| Compound | Space group | System | Functional | Remark | Result | expt. |
|---|---|---|---|---|---|---|
| ordered Mg0.75Cd0.25Te | #215 | interstitial Mo atom, chemically ordered alloy | r2SCAN+rVV10 with HSE06 band edges | a lower state may be missing; spin-orbit coupling matters here, and is left out; less sure for a partly filled d or f shell; an unsure finite-size correction; the host's gap may be too narrow | E(2+/3+) - E_VBM 0.48 eV; E_CBM - E(2+/3+) 2.27 eV | - |
| 4H-SiC | P63mc | F on C's site next to Ti on Si's site, in its lowest form at each charge | HSE06 hybrid DFT | not checked against measurements | E(+/3+) - E_VBM 1.03 eV; pressure coefficient of ε(+3/+1) − E_V -2 meV/GPa; rate of change with pressure of E_C − E_T for the (+3/+1) level 4 meV/GPa | - |
| corundum (alumina) | - | Mn substitutional on Al, μ_tot(q = +1) = 3 μB, μ_tot(q = 0) = 4 μB | HISS | this method missed its lab check | E(0/+) - E_VBM 2.87 eV; E_CBM - E(0/+) 6.58 eV | - |
| cubic yttrium oxide | #206 | Ca substitutional on Y adjacent to an O vacancy defect, ground-state configuration in each charge state | HSE06 hybrid DFT | not checked against measurements | E(-/0) - E_VBM 4.62 eV; pressure coefficient of ε(0/-1) − E_V 12 meV/GPa; rate of change with pressure of E_C − E_T for the (0/-1) level 17 meV/GPa | - |
| beta-Ga2O3 | C2/m | Hf on Ga's site next to Li on Ga's site, in its lowest form at each charge | HSE06 hybrid DFT | its two charges lie on unlike sites or axes; not checked against measurements | E(0/+) - E_VBM 0.86 eV; pressure coefficient of ε(+1/0) − E_V 3 meV/GPa; rate of change with pressure of E_C − E_T for the (+1/0) level 43 meV/GPa | - |
| diamond cubic Si | Fd-3m | Se on Si's site next to interstitial Cl, in its lowest form at each charge | DD-r2SCAN | - | E(0/+) - E_VBM 1.00 eV; pressure coefficient of ε(+1/0) − E_V -11 meV/GPa; rate of change with pressure of E_C − E_T for the (+1/0) level -6 meV/GPa | - |
| monoclinic hafnium oxide | #14 | Ti substitutional on Hf adjacent to an interstitial N atom, net magnetization 0 μB (q = +1), 1 μB (q = 0), metastable geometry for q = 0 | DD-r2SCAN | one charge is never the lowest (negative U) | E(0/+) - E_VBM 3.88 eV; E_CBM - E(0/+) 2.70 eV | - |
| rhombohedral YOF | R-3m | P on F's site | HSE06 hybrid DFT | the host's gap may be too narrow | E(0/4+) - E_VBM 3.56 eV; E_CBM - E(0/4+) 3.08 eV | - |
| MgZn7Se8 | F-43m | Co on Zn's site, an ordered alloy, on the 4b site with 4 Se neighbours at a mean 2.47 Å | r2SCAN with HSE06 band edges | less sure for a partly filled d or f shell; the host's gap may be too narrow; this method missed its lab check | E(-/0) - E_VBM 2.30 eV; E_CBM - E(-/0) 0.20 eV | - |
| gallium antimonide | - | Li substitutional on Ga | DD-RSH-CAM + a hydrogenic model with r2SCAN's band mass | an unsure finite-size correction; spin-orbit coupling matters here, and is left out | E(-/0) - E_VBM 0.02 eV; E_CBM - E(-/0) 1.00 eV; E(2-/-) - E_VBM 0.06 eV; E_CBM - E(2-/-) 0.95 eV | GaSb (F-43m): defect level above the valence band = 0.1 eV (for Li, 300 K, acceptor, electrical measurements) |
| ordered AlSb0.125As0.875 | #216 | Ir substitutional on Al, ordered alloy, 16e Wyckoff site, mixed As3Sb1 coordination shell, average bond length 2.49 Å | r2SCAN with HSE06 band edges | spin-orbit coupling matters here, and is left out; less sure for a partly filled d or f shell; a charge may not be stable | E(+/2+) - E_VBM 0.26 eV; E_CBM - E(+/2+) 1.39 eV | - |
| single interstitial Co atom in a-TiSi2O6 | - | averaged over the lowest-energy site in each cell | DD-PBE0 on r2SCAN geometries | not checked against measurements; a learned potential made the glass | E(2+/3+) - E_VBM 1.33 eV | - |
| ZrSiO4 | I41/amd | Al on Si's site, net spin 2 μB at charge +1 and 1 μB at charge 0 | DD-r2SCAN | the same atoms are lower as another defect | E(0/+) - E_VBM 0.92 eV; E_CBM - E(0/+) 6.76 eV | - |
| wurtzite AlN | P63mc | Li on Al's site next to Zn on Al's site, in its lowest form at each charge | r2SCAN meta-GGA | the pair may not be bound; not checked against measurements | E(2-/-) - E_VBM 1.21 eV; pressure coefficient of ε(-1/-2) − E_V 1 meV/GPa; rate of change with pressure of E_C − E_T for the (-1/-2) level 41 meV/GPa | - |
| cubic indium oxide | - | N substitutional on O, μ_tot(q = +5) = 0 μB, μ_tot(q = +4) = 1 μB | r2SCAN meta-GGA | it has rearranged away from the named sites; an unsure charge correction; one charge would lose its carrier to a band; the same atoms are lower as another defect; the host itself traps this carrier about as well; this method missed its lab check | E(4+/5+) - E_VBM -0.62 eV; E_CBM - E(4+/5+) 2.29 eV | - |
| PZT 50/50 | #160 | S substitutional on O, Wyckoff 9b, coordination shell 1 × Ti and 1 × Zr, mean distance 2.05 Å | G0W0 from r2SCAN + r2SCAN relaxation energies | an unsure finite-size correction; the host's gap is unsure; not converged with the cell's size; not checked against measurements | E(0/6+) - E_VBM 1.24 eV | - |
| β-silicon nitride | - | B substitutional on Si adjacent to a C substitutional on N, N site type: 3 × Si at mean 1.73 Å, spin polarization 0 μB at q = 0 and 1 μB at q = -1 | r2SCAN meta-GGA | this method missed its lab check | E(-/0) - E_VBM 0.90 eV; E_CBM - E(-/0) 4.09 eV | - |
| ferroelectric lithium niobate | - | B substitutional on Nb | DD-RSH-CAM | - | E(2-/3+) - E_VBM 2.74 eV; E_CBM - E(2-/3+) 3.46 eV | - |
| gallium arsenide | - | Si substitutional on As adjacent to a Si substitutional on As, ground-state configuration in each charge state | HSE06 hybrid DFT | - | E(-/0) - E_VBM 0.09 eV; pressure coefficient of ε(0/-1) − E_V 1 meV/GPa; rate of change with pressure of E_C − E_T for the (0/-1) level 116 meV/GPa | - |
| Zn4SeS3 | P-43m | Re on Zn's site, an ordered alloy | HSE06 hybrid DFT | spin-orbit coupling matters here, and is left out; less sure for a partly filled d or f shell; a charge may not be stable; the host's gap may be too narrow | E(2+/3+) - E_VBM 0.09 eV; E_CBM - E(2+/3+) 2.94 eV; E(-/0) - E_VBM 2.99 eV; E_CBM - E(-/0) 0.04 eV | - |
| Al4Sb3As | P-43m | interstitial N, an ordered alloy | r2SCAN+rVV10 with HSE06 band edges | a lower state may be missing; spin-orbit coupling matters here, and is left out | E(0/+) - E_VBM 0.29 eV; E_CBM - E(0/+) 1.13 eV; E(-/0) - E_VBM 0.98 eV; E_CBM - E(-/0) 0.45 eV; E(3-/-) - E_VBM 1.06 eV; E_CBM - E(3-/-) 0.36 eV | - |
| ordered Hf0.5Zr0.5O2 | #7 | Rh substitutional on Hf, μ_tot(q = 0) = 1 μB, μ_tot(q = -1) = 0 μB | HSE06 hybrid DFT | - | E(-/0) - E_VBM 1.91 eV; E_CBM - E(-/0) 3.71 eV | - |
| baddeleyite (zirconia) | - | Ag substitutional on Zr, μ_tot(q = -1) = 0 μB, μ_tot(q = -2) = 1 μB | HISS | this method missed its lab check | E(2-/-) - E_VBM 2.40 eV; E_CBM - E(2-/-) 3.74 eV | - |
| hafnium silicate | #141 | Zn substitutional on Hf, μ_tot(q = -1) = 1 μB, μ_tot(q = -2) = 0 μB | r2SCAN meta-GGA | one charge is never the lowest (negative U); less sure for a partly filled level; this method missed its lab check | E(2-/-) - E_VBM 0.50 eV; E_CBM - E(2-/-) 5.50 eV | - |
| α-quartz silica | - | P substitutional on Si adjacent to an interstitial H atom, net magnetization 1 μB (q = -1), 0 μB (q = -2), metastable geometry for q = -2 | HISS | one charge is never the lowest (negative U); the pair isn't bound at some charges; this method missed its lab check | E(2-/-) - E_VBM 8.36 eV; E_CBM - E(2-/-) 0.61 eV | - |
| ordered Ga0.75Al0.25P | #215 | interstitial Cl atom, chemically ordered alloy | HSE06 hybrid DFT | a lower state may be missing; this method missed its lab check | E(-/+) - E_VBM 1.43 eV; E_CBM - E(-/+) 0.86 eV | - |
| tetragonal strontium titanate | #140 | Mn substitutional on Ti, μ_tot(q = -1) = 4 μB, μ_tot(q = -2) = 5 μB | r2SCAN meta-GGA | one charge would lose its carrier to a band; depends on the cell's size; may include a distortion of the host itself; this method missed its lab check | E(2-/-) - E_VBM 2.37 eV; E_CBM - E(2-/-) -0.07 eV | - |
| Ta adatom on a freestanding 2H-MoS2 monolayer | - | - | dielectric-dependent range-separated hybrid r2SCAN | the adatom has sunk in, nearly as a split interstitial; the same atoms are lower as another defect; such values missed their lab check | E(-/0) - E_VBM 2.38 eV; E_CBM - E(-/0) 0.37 eV; ε(0/-1) − E_vac -4.27 eV | - |
| Al7BN8 | #8 | Cr substitutional on B, chemically ordered alloy | HSE06 hybrid DFT | less sure for a partly filled d or f shell; the host's gap may be too narrow; this method missed its lab check | E(0/+) - E_VBM 1.95 eV; E_CBM - E(0/+) 3.09 eV; E(-/0) - E_VBM 2.98 eV; E_CBM - E(-/0) 2.07 eV | - |
| Al_S defect in a free-standing 1T-HfS2 monolayer | - | - | HSE06 hybrid DFT | depends on the cell's size; the carrier is lower when delocalised; such values missed their lab check | E(-/0) - E_VBM 2.60 eV; E_CBM - E(-/0) -0.41 eV; ε(0/-1) − E_vac -4.46 eV | - |
| ferroelectric lithium tantalate | - | interstitial Ag atom | r2SCAN with HSE06 band edges | a lower state may be missing; less sure for a partly filled d or f shell; an unsure finite-size correction; a charge may not be stable; the host's gap is unsure; the guest may have taken a host atom's site | E(3+/4+) - E_VBM 1.14 eV; E_CBM - E(3+/4+) 4.30 eV | - |
| ordered In0.25Al0.75As | #215 | Pd substitutional on In, chemically ordered alloy | G0W0 from r2SCAN + r2SCAN relaxation energies | less sure for a partly filled d or f shell; a charge may not be stable; an unsure finite-size correction; not converged with the cell's size; not checked against measurements | E(3-/2-) - E_VBM 2.28 eV | - |